First-principles data

[DFT-r2SCAN] TaWGe in P3m1: formation energy = 0.33 eV per atom
[DFT-PBE] MoTiGe2Si2 in F222: formation energy = -0.35 eV per atom
[BLYP] NbRu2Al in P4/mmm (remark: doubtful: it includes the strain energy of another functional's geometry): formation energy = -0.55 eV per atom
[MACE-MPA-0 (machine-learned potential)] TaRuNiAl in P4mm (remark: doubtful: it relaxed to a cell whose proportions differ from the given one's by over 8%): formation energy = -0.50 eV per atom